DFT results

* 4H-SiC slab with a bare (112̄0) face, C atom (in C2H5S; bonded to 2 H, C and S) of reacted EtSH (split into C2H5S (on Si) and H (on C)), coverage 0.93 × 10¹⁴ cm⁻²: r2SCAN on r2SCAN+rVV10 geometries (remark: other products may be lower) C Bader charge (ground state) -0.09 e, Bader charge of C with the core hole (hole charge included) -1.09 e, adsorbate Bader electron gain in the core-hole state (overstates charge transfer) 0.24
* bare (111)-oriented copper surface, C atom (in a molecule with no bond to the surface; bonded to H and 2 C; one of 6 alike) of intact adsorbed benzene, coverage 1.14 × 10¹⁴ cm⁻²: r2SCAN on r2SCAN+rVV10 geometries (remark: a charge-transfer final state, so the main line may lie higher) Bader charge of C with the core hole (hole charge included) -1.28 e, adsorbate Bader electron gain in the core-hole state (overstates charge transfer) 0.69
* bare monoclinic-phase HfO₂ (1̄11) substrate, C atom (in C11H10Co2O5; bonded to O and Co; one of 4 alike) of the adsorbed product of the step CCTBA → CO* + C11H10Co2O5* (CCTBA dissociates at its Co-C bond), coverage 0.76 × 10¹⁴ cm⁻²: r2SCAN on r2SCAN+rVV10 geometries (remark: the product may have lower forms) C Bader charge (ground state) 1.00 e, max–min spread in initial-state C 1s chemical shifts among like atoms 0.58 eV
* α-cristobalite SiO2(101) with 4.9 OCH3 per nm², surface C atom (bonded to 3 H, and to C of the adsorbate; 0.4 Å above the adsorbate-free surface's top heavy atom) beside reacted AlMe2Cl (split into CH3AlCl (on O) and C2H6 (with CH3 from the slab, with no bond to the surface)), coverage 0.61 per nm²: r2SCAN on r2SCAN+rVV10 geometries (remark: other products may be lower) C Bader charge (ground state) 0.04 e, Bader charge of C with the core hole (hole charge included) -1.11 e
* hydroxylated α-Al2O3(0001), with 15.3 bridging OH per nm², C atom (in C4H10AlO2; bonded to 3 H and O) of the adsorbed product of the step O-AlMe(OiPr)* + H2O2 → O-Al(OMe)(OiPr)* + H2O (earlier: AlMe2(OiPr) monomer binds at O-H and loses Me as CH4), coverage 0.73 per nm²: r2SCAN on r2SCAN+rVV10 geometries (remark: the product may have lower forms) C Bader charge (ground state) 0.65 e, Bader charge of C with the core hole (hole charge included) -0.51 e, adsorbate Bader electron gain in the core-hole state (overstates charge transfer) 0.08